formula & case & functional & remark & binding energy offset of the hafnium 4f7/2 photoemission peak from the substrate's own peak [eV] & initial-state term of ΔE$_{B}$(Hf 4f7/2) relative to the substrate line [eV] & Hf 4f7/2 final-state shift vs. the substrate line [eV] \\
\hline
fluorinated monoclinic HfO$_{2}$(001) surface with 7.6 bridging F atoms per nm² & surface Hf atom (bonded to 4 O and 2 F, and to F of the adsorbate; 1.1 Å below the adsorbate-free surface's top heavy atom; one of 2 alike) beside reacted SiF4 (split into F3Si (on Hf and O) and F (on Hf)), at a coverage of 0.95/nm² & r²SCAN ΔSCF on r²SCAN+rVV10 geometries & its lab check passed, but had no case like this; one of several forms of this termination; the surface is metastable, as it has a lower form; other products may be lower; less sure for a transition metal in a compound & 0.26 & -0.09 & 0.35 \\